Simulation summary

- baddeleyite-type HfO2, C at the O position, charge +1, spin 1/2, on the O site with 3 Hf at a mean 2.08 Å, about C1 symmetry, nucleus: O with 4 Hf at 2.12 to 2.24 Å, 2.68 Å from the atom with the most spin: HSE p-orbital spin population in the atom's PAW sphere 0.008 electrons
- α-quartz SiO2 in P3221, B on Si's site next to N on O's site, charge 0, spin 1, about C1 symmetry, nucleus: N with 1 B at 1.63 Å and 1 Si at 1.78 Å, part of the defect and with the most spin: HSE (remark: the ground state is unsure; HSE06, which gave the structure, may spread the hole too far) p-orbital spin population in the atom's PAW sphere 1.146 electrons
- alpha-Al2O3 in R-3c, F on O's site next to a vacancy of O, charge 0, spin 1/2, about C1 symmetry, nucleus: O with 4 Al at 1.84 to 1.98 Å, 3.79 Å from the atom with the most spin: HSE p-orbital spin population in the atom's PAW sphere 0.011 electrons
- β-Si3N4 in P63/m, O–Mg defect pair (O_N–Mg_Si), charge +1, spin 1, on the N site with 3 Si at a mean 1.74 Å, about C1 symmetry, nucleus: N with 3 Si at 1.74 to 1.77 Å, 2.84 Å from the atom with the most spin: HSE p-orbital spin population in the atom's PAW sphere 0.072 electrons